At the HSE06+D3(BJ) level, Zr₃PtS₆Se₂ [P3m1, No. 156] (remark: doubtful: it includes the strain energy of another functional's geometry) shows a ΔEf of -1.44 eV atom⁻¹.
At the r2SCAN level, CaTiCl₆ [R3̄, No. 148] shows a stiffness matrix element C33 of 44.01 GPa, a stiffness matrix element C44 of 20.73 GPa, a polycrystalline Poisson's ratio ν (Hill average) of 0.232, a longitudinal wave velocity of the polycrystalline aggregate of 4.028 km/s, a shear sound speed (polycrystalline) of 2.378 km/s and a Debye temperature from elastic constants of 267.3 K.
According to PET-OMAD-S (machine-learned potential), Ga₈P₄As₃Sb [P3m1, No. 156] ([112̄0] axis strained uniaxially by +2%) has a strain energy per atom of 2.502 meV per atom and a uniaxial stress σ (positive in tension) of 1.827 GPa.
According to WC, Ba₂SrHf₃O₉ [Cmmm, No. 65] (remark: doubtful: it includes the strain energy of another functional's geometry) has a ΔEf of -3.46 eV atom⁻¹.
According to PBEsol, Cu₂CdO₄ [I4₁/a, No. 88] has a ΔEf of -0.69 eV atom⁻¹.
At the HSE06@PBE level, ZrO2 [Pnma] (at 1.5 GPa) shows a calculated Eg of 6.23 eV. Experimentally, ZrO2 (phase not stated) at ambient pressure has a band gap of 5.8 eV (indirect).
According to PBEsol, Cd₂HgZn₂Te₅ [I4̄m2, No. 119] (remark: doubtful) has a c-axis lattice parameter of 31.76 Å.
According to PBEsol, NiAl₇ [I4/mmm, No. 139] has an isotropic shear modulus μ (Hill approximation) of 54.75 GPa, an E_Hill of 139.0 GPa, a stiffness matrix element C11 of 156.5 GPa, a stiffness matrix element C12 of 85.78 GPa, a stiffness matrix element C13 of 58.60 GPa and a stiffness matrix element C33 of 184.0 GPa.
According to SevenNet-0 (machine-learned potential), La2MnFe3As4 [P-4m2] (remark: not the ground state) has a bulk modulus K of 85 GPa.
According to HSE06, chalcopyrite zinc germanium arsenide ((100)-plane biaxial strain: +2%) has a calculated smallest direct gap of 0.787 eV, a strain energy per atom of 6.034 meV per atom and an average of the two in-plane principal stresses (tension taken as positive) of 2.140 GPa. In experiments on unstrained ZnGeAs2 (I-42d), the band gap is 1.15 eV.
At the HSE06 level, MoPd₈ [I4/mmm, No. 139] (remark: doubtful: the average over energy may be far from the value at the Fermi level itself, and can even change the other way) shows a DOS near EF (about ±0.2 eV) of 0.466 states/eV per atom.
At the TM level, PuTl₃ [Pm3̄m, No. 221] shows a net spin moment of 0.00 μ_B/atom.
At the HSE03 level, rock-salt InP [Fm-3m] (+0.8% uniaxial strain along [110]) shows a calculated Eg of 0.00 eV. Experimentally, unstrained InP (F-43m) has a band gap of 1.34 eV (298 K).
At the RPA@r²SCAN level, TiAuIn₂ [P4/mmm, No. 123] shows a ΔEf of -0.27 eV atom⁻¹.
According to PBEsol, CaB₂S₄ [Cccm, No. 66] has an effective mass of electrons of 0.59 mₑ.
According to r²SCAN+D3(BJ), SnSeTe [P1, No. 1] has a DOS near EF (about ±0.4 eV) of 0.428 states/eV per atom.
According to GFN1-xTB (tight binding), ST12 germanium ((001)-plane biaxial strain: +1%) has an effective mass of electrons of 0.10 mₑ. Experiment gives unstrained Ge (Fd-3m) an electron mass of 0.082 m_e (light electrons (smaller of two masses)).
According to HSE06, sodium cyanide (NaCN) [Cc, No. 9] (0.5 GPa) has a calculated Eg of 6.62 eV.
According to r²SCAN+SOC, Ag₂Al [Cmcm, No. 63] has a ΔEf of -0.05 eV atom⁻¹.
According to PBEsol+SOC, Cd₂CrAl₃O₈ [R3̄m, No. 166] (+3.38% [112̄0]/[0001] shear strain) has a net spin moment of 0.21 μ_B/atom.
According to PBEsol, FeCoPd₆ [P4/mmm, No. 123] (7.5 GPa) has a net spin moment of 0.89 μ_B/atom.
At the rVV10 level, carbon ditelluride (CTe₂) [Pbcn, No. 60] (remark: without LO-TO splitting) shows a top zone-centre optical mode of 1060 cm⁻¹.
According to r2SCAN, RhPt₅Al₄ [P4/mmm, No. 123] has a ΔEf of -0.82 eV atom⁻¹.
At the DD-r²SCANH level, GaAl₄P₄As [I4̄, No. 82] shows a calculated Eg of 2.42 eV.
According to r²SCAN+D3(BJ), TiPtSe₄ [P2/m, No. 10] has a crystallographic density Dx of 7.056 g/cc, a mean nearest-neighbor separation of 2.530 Å, an a-axis length of 5.919 Å, a b of 3.640 Å, a c-axis lattice parameter of 6.104 Å and a β (conventional cell) of 91.25 °.
According to r2SCAN, Nb2AlC MAX phase [P63/mmc] (+3.6% uniaxial strain along [11-20]) has a DOS near EF (about ±0.2 eV) of 0.378 states/eV per atom, a strain energy per atom of 13.96 meV per atom and a uniaxial stress σ (positive in tension) of 8.321 GPa.
At the PBEsol level, Pu₂Co [P6̄2m, No. 189] ((0001)-plane biaxial strain: +2.4%) shows a volume per atom of 19.3 Å³/atom.
At the PBEsol level, Mg2Lu2Pt3 [R-3m] shows a DOS near EF (about ±0.2 eV) of 0.479 states/eV per atom.
At the MACE-MPA-0 (machine-learned potential) level, KNaZn₃O₄ [Cm, No. 8] ((001)-plane biaxial strain: +1.5%) shows a strain energy per atom of 1.828 meV per atom and an average of the two in-plane principal stresses (tension taken as positive) of 1.371 GPa.
At the PET-OMat-S (machine-learned potential) level, Hf₃SnC₄ [Pm, No. 6] shows a lowest Γ-point phonon frequency excluding acoustic modes (imaginary reported as negative) of -464.7 cm⁻¹.
According to GLLB-SC, As₄S₂TeSeCl₄ [Cm, No. 8] has an orientationally averaged effective hole mass (harmonic average) of 1.734 mₑ.
According to PET-OMat-S (machine-learned potential), Mo₃Ta₅ [P4/mmm, No. 123] has a lowest Γ-point phonon frequency excluding acoustic modes (imaginary reported as negative) of 39.93 cm⁻¹.